## CsLaS2 (R-3m)
PBEsol results
mean atomic volume: 31 Å³/atom